First-principles data

CoPtPd2Si5 (P3m1, trigonal) by r2SCAN+rVV10 → enthalpy of formation -0.3 eV atom⁻¹
Ca2TaPt4Si3 (P-4m2, tetragonal) by optB86b-vdW (remark: doubtful: it includes the strain energy of another functional's geometry) → enthalpy of formation -0.8 eV atom⁻¹
HfZr2Ni4As4 (Pm, monoclinic) by r²SCAN → enthalpy of formation -0.8 eV atom⁻¹
PtAl4Si (P4/mmm, tetragonal) by r²SCAN → enthalpy of formation -0.5 eV atom⁻¹
CO2 (carbon dioxide) (P42/mnm, tetragonal), input structure in space group P42/mnm by HSE (remark: doubtful: it includes the strain energy of another functional's geometry) → enthalpy of formation -1.3 eV atom⁻¹
In3GaNPAs2 (Cm, monoclinic) by PET-OMAD-S+D3(BJ) (machine-learned potential) → enthalpy of formation -0.1 eV atom⁻¹
BeCd5Se6 (P3m1, trigonal) by MS0 (remark: doubtful: it includes the strain energy of another functional's geometry) → enthalpy of formation -0.6 eV atom⁻¹
PCl2 (P-1, triclinic) by PET-OMAD-S+D3(BJ) (machine-learned potential) → enthalpy of formation -0.6 eV atom⁻¹
OsRhPtNi (Pmmm, orthorhombic) by OFR2 (remark: doubtful: it includes the strain energy of another functional's geometry) → enthalpy of formation 0.2 eV atom⁻¹
AsOF (P21, monoclinic), starting from the P1 structure by HSE06+D3(BJ) → enthalpy of formation -1.6 eV atom⁻¹
TiNbSn2S8 (P2/m) by DFT-LDA (remark: doubtful: it includes the strain energy of another functional's geometry) → enthalpy of formation -0.9 eV atom⁻¹
Sr3In2O5Se (P4/mmm, tetragonal) by DFT-LDA → enthalpy of formation -2.4 eV atom⁻¹
Ni3AgCuAl3 (Pmm2, orthorhombic) by r²SCAN → enthalpy of formation -0.2 eV atom⁻¹
ScCu7O12 (Im-3, cubic) by GGA-PBEsol → enthalpy of formation -0.9 eV atom⁻¹
ScGaGe (Cmcm, orthorhombic) by GGA-PBEsol → enthalpy of formation -0.6 eV atom⁻¹
BiTaO4 (bismuth tantalate) (Cmc21, orthorhombic) by SevenNet-l3i5 (machine-learned potential) → enthalpy of formation -2.2 eV atom⁻¹
SrCuSeF (P4/nmm, tetragonal) by HSE (remark: doubtful: it includes the strain energy of another functional's geometry) → enthalpy of formation -2.2 eV atom⁻¹
GeTe2 (P63mc) by DFT-LDA (remark: doubtful: it includes the strain energy of another functional's geometry) → enthalpy of formation 0.0 eV atom⁻¹
Ca3Ag3As2Sb (P-62m, hexagonal) by r²SCAN → enthalpy of formation -0.9 eV atom⁻¹
YSc2InN (P4/mmm) by mBEEF → enthalpy of formation -1.2 eV atom⁻¹
PbGe4O9 (C2) by GGA-PBEsol → enthalpy of formation -1.6 eV atom⁻¹
HfSn3O8 (C222, orthorhombic) by LAK (remark: doubtful: it includes the strain energy of another functional's geometry) → enthalpy of formation -2.4 eV atom⁻¹
Au2AgCu2In2 (C2/m, monoclinic) by HSE (remark: doubtful: it includes the strain energy of another functional's geometry) → enthalpy of formation -0.1 eV atom⁻¹
CrSbF6 (R-3) by r²SCAN → enthalpy of formation -2.7 eV atom⁻¹